According to PBEsol, SrSi2 [P-3m1] has an elastic stiffness constant C<sub>13</sub> of 33.64 GPa, an elastic stiffness constant C<sub>33</sub> of 68.29 GPa, an elastic stiffness constant C<sub>44</sub> of 46.96 GPa, an isotropically averaged Drude plasma energy of 3.462 eV, an unscreened plasma energy in the basal plane of 3.730 eV and an intraband plasma energy for polarisation parallel to the c axis of 2.853 eV.

According to PBEsol, BeZnS<sub>2</sub> [P-4m2] has an elastic stiffness constant C<sub>13</sub> of 67.51 GPa, an elastic stiffness constant C<sub>33</sub> of 133.6 GPa, an elastic stiffness constant C<sub>44</sub> of 60.65 GPa, a ν (Hill average) of 0.275, a longitudinal wave velocity of the polycrystalline aggregate of 6.580 km/s and a polycrystalline transverse sound velocity of 3.666 km/s.

According to PBEsol, ordered In<sub>0.5</sub>Al<sub>0.5</sub>N [R3m] has an elastic stiffness constant C<sub>13</sub> of 88.64 GPa, an elastic stiffness constant C<sub>33</sub> of 345.1 GPa, an elastic stiffness constant C<sub>44</sub> of 61.21 GPa, a ν (Hill average) of 0.299, a Vickers hardness predicted by an empirical model of 11.33 GPa and a longitudinal wave velocity of the polycrystalline aggregate of 6.921 km/s.

According to PBEsol, TaRhCo2 [P4/mmm] has an elastic stiffness constant C<sub>13</sub> of 198.4 GPa, an elastic stiffness constant C<sub>33</sub> of 413.1 GPa, an elastic stiffness constant C<sub>44</sub> of 198.4 GPa, an isotropically averaged Drude plasma energy of 4.627 eV, an unscreened plasma energy in the basal plane of 4.557 eV and an intraband plasma energy for polarisation parallel to the c axis of 4.764 eV.

At the PBEsol level, InAlP2 [P3m1] (+1.6% biaxial strain in the (0001) plane) shows an elastic stiffness constant C<sub>13</sub> of 35.56 GPa, an elastic stiffness constant C<sub>33</sub> of 141.7 GPa, an elastic stiffness constant C<sub>44</sub> of 30.81 GPa, a strain energy of 5.689 meV per atom, an average in-plane stress (tensile positive) of 2.449 GPa and a ν (Hill average) of 0.272.

At the PBEsol level, L10 AuCu [P4/mmm] shows an elastic stiffness constant C<sub>13</sub> of 162.1 GPa, an elastic stiffness constant C<sub>33</sub> of 180.1 GPa, an elastic stiffness constant C<sub>44</sub> of 74.72 GPa, a ν (Hill average) of 0.397, a longitudinal wave velocity of the polycrystalline aggregate of 3.812 km/s and a polycrystalline transverse sound velocity of 1.575 km/s.

At the PBEsol level, LuAu2 [I4/mmm] shows an elastic stiffness constant C<sub>13</sub> of 92.91 GPa, an elastic stiffness constant C<sub>33</sub> of 244.3 GPa, an elastic stiffness constant C<sub>44</sub> of 50.70 GPa, a ν (Hill average) of 0.327, a longitudinal wave velocity of the polycrystalline aggregate of 3.439 km/s and a polycrystalline transverse sound velocity of 1.744 km/s.

At the PBEsol level, TiAgGa<sub>2</sub> [P4/mmm] shows an elastic stiffness constant C<sub>13</sub> of 93.26 GPa, an elastic stiffness constant C<sub>33</sub> of 176.9 GPa, an elastic stiffness constant C<sub>44</sub> of 64.69 GPa, an isotropically averaged Drude plasma energy of 4.550 eV, an unscreened plasma energy in the basal plane of 4.133 eV and an intraband plasma energy for polarisation parallel to the c axis of 5.286 eV.

According to PBEsol, NiAs-type TiS has an elastic stiffness constant C<sub>13</sub> of 108.8 GPa, an elastic stiffness constant C<sub>33</sub> of 328.6 GPa, an elastic stiffness constant C<sub>44</sub> of 181.8 GPa, a ν (Hill average) of 0.223, a longitudinal wave velocity of the polycrystalline aggregate of 7.946 km/s and a polycrystalline transverse sound velocity of 4.743 km/s.

At the r2SCAN level, TiTaW<sub>2</sub> [P4mm] shows an elastic stiffness constant C<sub>13</sub> of 160.9 GPa, an elastic stiffness constant C<sub>33</sub> of 270.0 GPa, an elastic stiffness constant C<sub>44</sub> of 65.60 GPa, an isotropically averaged Drude plasma energy of 6.383 eV, an unscreened plasma energy in the basal plane of 6.863 eV and an intraband plasma energy for polarisation parallel to the c axis of 5.294 eV.

According to PBEsol, L10 NiZn has an elastic stiffness constant C<sub>13</sub> of 157.0 GPa, an elastic stiffness constant C<sub>33</sub> of 200.8 GPa, an elastic stiffness constant C<sub>44</sub> of 122.5 GPa, a ν (Hill average) of 0.319, a longitudinal wave velocity of the polycrystalline aggregate of 5.462 km/s and a polycrystalline transverse sound velocity of 2.818 km/s.

At the PBEsol level, InB<sub>2</sub>N<sub>3</sub> [P3m1] shows an elastic stiffness constant C<sub>13</sub> of 115.8 GPa, an elastic stiffness constant C<sub>33</sub> of 678.8 GPa, an elastic stiffness constant C<sub>44</sub> of 96.96 GPa, a ν (Hill average) of 0.297, a longitudinal wave velocity of the polycrystalline aggregate of 8.112 km/s and a polycrystalline transverse sound velocity of 4.362 km/s.

At the r2SCAN level, TiCu<sub>2</sub>Al [P4mm] shows an elastic stiffness constant C<sub>13</sub> of 131.4 GPa, an elastic stiffness constant C<sub>33</sub> of 147.1 GPa, an elastic stiffness constant C<sub>44</sub> of 105.3 GPa, a ν (Hill average) of 0.341, a longitudinal wave velocity of the polycrystalline aggregate of 5.762 km/s and a polycrystalline transverse sound velocity of 2.831 km/s.

In the lab, TiAl3 (I4/mmm) shows a C13 of 45.5 GPa (tetragonal, single crystal), a C33 of 217.5 GPa (tetragonal, single crystal), a C44 of 92 GPa (tetragonal, single crystal) and a Poisson's ratio of 0.18. According to PBEsol, D022 TiAl<sub>3</sub> has an elastic stiffness constant C<sub>13</sub> of 48.44 GPa, an elastic stiffness constant C<sub>33</sub> of 226.9 GPa, an elastic stiffness constant C<sub>44</sub> of 98.00 GPa, a ν (Hill average) of 0.176, a longitudinal wave velocity of the polycrystalline aggregate of 8.261 km/s and a polycrystalline transverse sound velocity of 5.179 km/s.

At the PBEsol level, ordered In<sub>0.5</sub>Ga<sub>0.5</sub>N [P3m1] ((0001) plane strained biaxially by -1.2%) shows an elastic stiffness constant C<sub>13</sub> of 99.72 GPa, an elastic stiffness constant C<sub>33</sub> of 332.4 GPa, an elastic stiffness constant C<sub>44</sub> of 57.83 GPa, a strain energy of 4.167 meV per atom, an average in-plane stress (tensile positive) of -3.771 GPa and a ν (Hill average) of 0.311.

According to PBEsol, ZrVSi<sub>2</sub> [P4/mmm] has an elastic stiffness constant C<sub>13</sub> of 35.22 GPa, an elastic stiffness constant C<sub>33</sub> of 311.2 GPa, an elastic stiffness constant C<sub>44</sub> of 16.86 GPa, an isotropically averaged Drude plasma energy of 3.472 eV, an unscreened plasma energy in the basal plane of 3.397 eV and an intraband plasma energy for polarisation parallel to the c axis of 3.617 eV.